DFT results

CCHC* → CHC* + C* on Ru(10$\bar{1}$1) | RPBE//rev-vdW-DF2 (remark: not checked against measurements) | reaction energy (each species adsorbed separately): -0.77 eV